Calculated properties

Na2PbO3 in C2/c by r²SCAN → bulk modulus 83 GPa
MnRu in No. 221 by r²SCAN → bulk modulus 207 GPa
YCuZnSi2 in I-4m2 by GGA-PBE → bulk modulus 101 GPa
LiO6RbSb2 in No. 193 by r2SCAN+rVV10 → bulk modulus 60 GPa